Calculations on an N vacancy with added 2 H near the interface of Al2SiO5 on GaN(0001) (1.5 Å into the GaN from interface 1, the Ga face, (0001), of GaN against Al2SiO5) with DFT-r2SCAN (remark: one site in one model; a metastable level in HSE06; includes a wider rearrangement of the stack; its depth differs with its charge; the same calculation in HSE06 missed its lab check) yield a transition level above valence band of GaN (+2/+1) of 0.56 eV.
With TASK, we obtain for S on N's site with added H near the interface of Al2O3 on GaN(0001) (in the GaN, 4.1 Å away from interface 1 with Al₂O₃, gallium face (0001)) (remark: one site in one model; a metastable level in HSE06; the same calculation in HSE06 missed its lab check) a transition level above valence band of GaN (+1/0) of 0.90 eV.
With DFT-r2SCAN, we obtain for interstitial H near the interface of Si₃N₄ on the polar faces of GaN (Ga-face (0001) GaN against a-Si₃N₄, interface 1, 5.0 Å into the amorphous side, neighbours 1 N (charge +1) or 1 Si (charge -1)) (remark: one site in one model; a metastable level in HSE06; the same calculation in HSE06 missed its lab check) a transition level above valence band of GaN (0/-1) of 0.96 eV.
Calculations on an N vacancy with added H near the interface of SiO2 on the polar faces of GaN (1.3 Å into the GaN from interface 1, the Ga face, (0001), of GaN against SiO2) with DFT-r2SCAN (remark: one site in one model; includes a wider rearrangement of the stack; its depth differs with its charge; the same calculation in HSE06 missed its lab check) yield a transition level above valence band of GaN (+2/0) of 1.38 eV.
With TASK, we obtain for a vacancy on the Ga site near the interface of HfO₂ and GaN (0001) (4.2 Å into GaN from interface 2, N-face GaN (0001̄) / HfO₂, 4-fold N coordination) (remark: one site in one model; a metastable level in HSE06; the same calculation in HSE06 missed its lab check) a transition level above valence band of GaN (0/-1) of 0.82 eV.
Calculations on an N vacancy with added 2 H near the interface of pseudomorphic Al0.25Ga0.75N on GaN(0001) (in the GaN, 1.6 Å away from interface 1 with Al₀.₂₅Ga₀.₇₅N, gallium face (0001)) with DFT-HSE06 (remark: one site in one model; the passivant doesn't stay bonded at the defect; its depth differs with its charge; this method missed its lab check) yield a transition level above valence band of GaN (+3/+1) of 1.05 eV.